According to PET-OMat-S (machine-learned potential), orthorhombic IrNi$_{2}$Pd$_{3}$ in Amm2, No. 38 has a volume of 13.8 Å³ per atom.
According to HSE06+D3(BJ), an isolated sheet of orthorhombic Te$_{5}$V in Cmcm, No. 63 (1L nanosheet) has a density of states within about 0.2 eV of the Fermi level of 0.126 states/eV per atom and a largest spin moment on one atom of 1.826 μB.
At the TM level, tetragonal NbSe$_{4}$Y in I4$_{1}$/a, No. 88 shows an electron effective mass of 1.10 electron masses.
At the HISS level, a (100)-oriented surface of tetragonal F$_{4}$Fr$_{2}$Mg in I4/mmm, No. 139 (slab thickness = 8.4 Å) (remark: doubtful: it includes the strain energy of another functional's geometry) shows a surface energy of 0.28 J/m².
According to DD-r²SCANH, a substitutional ruthenium impurity at the beryllium site in alpha-BeO (5.56% Ru-doped) (remark: doubtful: the run may have ended in a false, metastable or unconverged electronic or spin state) has a calculated widest gap near the Fermi level of 2.322 eV and a calculated gap between filled and empty levels of 0.000 eV. Experimentally, undoped BeO (P63mc) has a band gap of 10.6 eV.
At the r²SCAN level, Cu2ZnSnSe2Te2 in Fmm2 shows a density of states within about 0.4 eV of the Fermi level of 0.141 states/eV per atom.
According to PET-OMAD-S (machine-learned potential), a substitutional antimony impurity at the tellurium site in orthorhombic HfS$_{2}$SnTe$_{2}$ in Imma, No. 74 (1 out of 8) has a substitution energy of 1.20 eV.
At the CAM-B3LYP level, trigonal O$_{8}$Si$_{2}$Sr$_{3}$V in P$\bar{3}$m1, No. 164 shows a calculated widest gap near the Fermi level of 6.610 eV, a calculated gap between filled and empty levels of 6.610 eV and a largest spin moment on one atom of 2.400 μB.
According to r²SCAN, the neutral aluminum vacancy in orthorhombic AlLa$_{2}$Si in Pmc2$_{1}$, No. 26 (calculated in a cell of 32 atoms) has a largest shift of a host atom of 0.135 Å.
According to r²SCAN+rVV10, a substitutional lead impurity at the antimony site in rhombohedral Br$_{6}$Li$_{2}$RbSb in R$\bar{3}$, No. 148 (1 out of 4) has a calculated widest gap near the Fermi level of 3.034 eV and a calculated gap between filled and empty levels of 0.178 eV.
According to r²SCAN, a (001)-oriented surface of monoclinic CoCrP$_{2}$ in P2$_{1}$/m, No. 11 (slab thickness = 11.6 Å) has a calculated band gap of 0.00 eV.
At the r²SCAN level, a (10$\bar{1}$1)-oriented surface of hexagonal N$_{2}$W in P6$_{4}$22, No. 181 (slab thickness = 7.9 Å) shows a mean distance to the nearest neighbour of 1.769 Å, a distance between the film's outermost nuclei of 7.005 Å and a shortest distance between two atoms of 1.698 Å.
At the MS-PBEl level, rhombohedral ordered Sn$_{0.2}$Ge$_{0.8}$Se$_{0.4}$Te$_{0.6}$ in R3m, No. 160 (remark: doubtful: it includes the strain energy of another functional's geometry) shows a formation energy of -0.11 eV per atom.
According to r²SCAN+D3(BJ), the neutral zirconium vacancy in orthorhombic ordered ZrBr$_{2.5}$Cl$_{0.5}$ in Amm2, No. 38 (calculated in a cell of 32 atoms) has a mean outward shift of the defect site's first shell of neighbours of -0.061 Å and a largest shift of a host atom of 0.447 Å.
According to PET-OMat-S (machine-learned potential), orthorhombic Nb$_{3}$V$_{5}$ in Cmmm, No. 65 has a bulk modulus of 170 GPa.
According to r²SCAN, a substitutional palladium impurity at the silicon site in orthorhombic Se$_{2}$Si (1 out of 16) (remark: doubtful: it includes the strain energy of another functional's geometry) has a substitution energy of 2.58 eV.